Formula; Symmetry; Method; Result
CdZn3Mg2S2Se4; P1, #1; HSE06 hybrid DFT; mean separation ⟨d⟩ between zinc and its 4 closest neighbors 2.448 Å
Sr4MgZnAl2In4; P1; r2SCAN meta-GGA; mean separation ⟨d⟩ between zinc and its 4 closest neighbors 2.855 Å
AlZn2NaSe3S; Cm, #8; r2SCAN meta-GGA; mean separation ⟨d⟩ between zinc and its 4 closest neighbors 2.460 Å
Zn3Mg3SSe2Te3; Pm, #6; r2SCAN meta-GGA; "mean separation ⟨d⟩ between zinc and its 4 closest neighbors 2.555 Å; mean separation ⟨d⟩ between magnesium and its 4 closest neighbors 2.653 Å"
Zn3PbSe2Te2; Cm, #8; DFT (PBEsol); mean separation ⟨d⟩ between zinc and its 4 closest neighbors 2.576 Å
CdZn3SeS2Te; Cm, #8; HSE06 hybrid DFT; "mean separation ⟨d⟩ between zinc and its 4 closest neighbors 2.482 Å; mean separation ⟨d⟩ between cadmium and its 4 closest neighbors 2.593 Å"
Hg2Zn2SeS2Te; Pm, #6; r2SCAN meta-GGA; mean separation ⟨d⟩ between zinc and its 4 closest neighbors 2.485 Å
Zn2HfO4; C2/m; r2SCAN meta-GGA; mean separation ⟨d⟩ between zinc and its 4 closest neighbors 1.971 Å